At the LDA level, CNNbZr (No. 11) shows a calculated band gap of 0.00 eV.
According to r2SCAN, Cu6Ti2W (No. 191) has a formation energy of 0.01 eV per atom.
According to PET-OMat-S (machine-learned potential), Ga2GeS (No. 166) (in the unit cell of Sc2GeS) (remark: without LO-TO splitting) has a highest zone-center phonon frequency of 157 cm⁻¹.
At the AM05 level, CHf3N3Nb (No. 221) shows a formation energy of -1.63 eV per atom.